First-principles data

r²SCAN+rVV10 gives BaSn₃Te₄ (space group Cmmm) a mh* (∥ c) of 0.058 m_e, a hole mass along the b-axis of 0.10 m_e and an effective mass of holes in the a direction of 0.13 m_e.
r²SCAN+rVV10 predicts that Ca4AsSe2I (space group P2/m) has a hole mass along the b-axis of 0.24 m_e, an effective hole mass 15° away from the [101] direction of 1.7 m_e and an effective hole mass 15° away from the [101̄] direction of 2.5 m_e.
DFT (r2SCAN) gives Pb2Cu(BO3)2 (space group P21/c) a hole mass along the b-axis of 3.8 m_e, a hole effective mass at 5° from the normal to the ab plane of 4.2 m_e and a hole effective mass at 5° from the a axis of 15 m_e.
DFT (r2SCAN) gives RbGaP₄O₁₂ (space group C2/m) a hole mass 10° off the c-axis of 5.3 m_e, an effective hole mass along a direction tilted 10° from the normal to the b–c plane of 17 m_e and a hole mass along the b-axis of 30 m_e.
r²SCAN+U predicts that Ba3FeTa2O9 (space group C2/m) has a hole effective mass at 2° from the a axis of 3.8 m_e and a hole mass along the b-axis of 12 m_e.
DFT (r2SCAN) gives Ra₃Tc₂O₈ (space group R3̄m) a valence-band hole effective mass within the ab plane of 7.4 m_e and a mh* (∥ c) of 18 m_e.
r²SCAN+rVV10 gives NaMgInCl₆ (space group P3̄1c) a valence-band hole effective mass within the ab plane of 18 m_e and a mh* (∥ c) of 2.4 m_e.
r²SCAN+rVV10 predicts that C₂₈H₄₀N₂ (space group P1̄) has a hole effective mass at 15° from the a axis of 7.3 m_e, an effective hole mass 15° away from the [011̄] direction of 13 m_e and an effective hole mass 8° away from the [111] direction of 17 m_e.